According to DD-RSH-CAM, interstitial B in FeSi-type RuSi (P213) (remark: this charge state isn't settled) has a distance from the B atom to its nearest neighbour, Si (charge +3) of 2.04 Å and a distance from the B atom to its nearest neighbour, Si (charge +2) of 2.04 Å.

According to r2SCAN, boron in an interstitial position in Si-I (remark: the guest may have taken a host atom's site) has a distance from the B atom to its nearest neighbour, Si (charge +1) of 2.05 Å.